Ba2MnNbS6 in Fm-3m by DFT-r2SCAN → theoretical density 4.46 g/cm^3
orthorhombic Bi2TiO5 in Cmcm by DFT-r2SCAN → theoretical density 7.15 g/cm^3
α-BaCu4S3 by DFT-r2SCAN → theoretical density 5.54 g/cm^3
C4H12Co2N2O8P2 in P-1 by r²SCAN+U+rVV10 → theoretical density 2.51 g/cm^3
trigonal AcB12H12 in P31c by DFT-r2SCAN → theoretical density 2.45 g/cm^3
monoclinic BaLaInSe4 in P2_1/m by r²SCAN+rVV10 → theoretical density 5.50 g/cm^3
Mg3ZrAu2 in Pmc21 by DFT-r2SCAN → theoretical density 8.03 g/cm^3
cubic PtCuAgIn in F-43m by DFT-r2SCAN → theoretical density 12.4 g/cm^3
BaZnIn2Al in I-4m2 by DFT-r2SCAN (remark: elastically unstable) → theoretical density 5.82 g/cm^3
monoclinic Pb(NH3)2Br2 in C2/m by r²SCAN+rVV10 → theoretical density 3.65 g/cm^3
monoclinic BiMn2GaS6 in P2_1/m by DFT-r2SCAN → theoretical density 4.48 g/cm^3
cubic PdSnSb in F-43m by DFT-r2SCAN (remark: elastically unstable) → theoretical density 8.20 g/cm^3
orthorhombic LaTiF6 in Immm by r²SCAN+U → theoretical density 3.11 g/cm^3
triclinic BiHgN in P-1 by r²SCAN+rVV10 → theoretical density 7.79 g/cm^3
tetragonal La2Pd3Al4Si in P-4m2 by DFT-r2SCAN → theoretical density 6.20 g/cm^3
tetragonal La2Co3ZnGe4 in P-4m2 by DFT-r2SCAN → theoretical density 7.61 g/cm^3